Simulation summary

r2SCAN+rVV10 gives CaLaN (P4/nmm) a Ca 3d contribution to N(E_F) in states per eV per Ca atom of 0.45, a La 5d contribution to N(E_F) in states per eV per La atom of 0.53, a La 4f contribution to N(E_F) in states per eV per La atom of 0.045 and a N 2p contribution to N(E_F) in states per eV per N atom of 0.070.

DFT-r2SCAN gives post-perovskite CaRhO3 a Ca 3d contribution to N(E_F) in states per eV per Ca atom of 0.017, a Rh 4d contribution to N(E_F) in states per eV per Rh atom of 0.77 and an O 2p contribution to N(E_F) in states per eV per O atom of 0.22.

DFT-r2SCAN gives YSi2 (P6/mmm) an Y 4d contribution to N(E_F) in states per eV per Y atom of 0.64 and a Si 3p contribution to N(E_F) in states per eV per Si atom of 0.36.

r2SCAN+rVV10 gives Rh3Au2Bi8 (Cmmm) a Rh 4d contribution to N(E_F) in states per eV per Rh atom of 0.74, an Au 5d contribution to N(E_F) in states per eV per Au atom of 0.070, a Bi 6s contribution to N(E_F) in states per eV per Bi atom of 0.049 and a Bi 6p contribution to N(E_F) in states per eV per Bi atom of 0.47.

DFT-r2SCAN predicts that Ca3Pd2Au (Cmmm) has a Ca 3d contribution to N(E_F) in states per eV per Ca atom of 0.23, a Pd 4d contribution to N(E_F) in states per eV per Pd atom of 0.067 and an Au 5d contribution to N(E_F) in states per eV per Au atom of 0.031.

DFT-r2SCAN predicts that NbMn12 (I-4m2) has a Nb 4d contribution to N(E_F) in states per eV per Nb atom of 0.81 and a Mn 3d contribution to N(E_F) in states per eV per Mn atom of 0.26.

DFT-r2SCAN gives W2Rh3Ir3 (Pm) a W 5d contribution to N(E_F) in states per eV per W atom of 0.49, a Rh 4d contribution to N(E_F) in states per eV per Rh atom of 0.69 and an Ir 5d contribution to N(E_F) in states per eV per Ir atom of 0.59.

DFT-r2SCAN gives MnPd12Cu6 (R-3) a Mn 3d contribution to N(E_F) in states per eV per Mn atom of 0.16, a Pd 4d contribution to N(E_F) in states per eV per Pd atom of 1.05 and a Cu 3d contribution to N(E_F) in states per eV per Cu atom of 0.24.